First-principles data

cubic SrCaCrReO₆ [F4̄3m, No. 216] by PW91 (remark: doubtful: it includes the strain energy of another functional's geometry) → ΔE_mix vs. Fm3̄m Sr₂CrReO₆ and Fm3̄m Ca₂CrReO₆ 2.544 meV/atom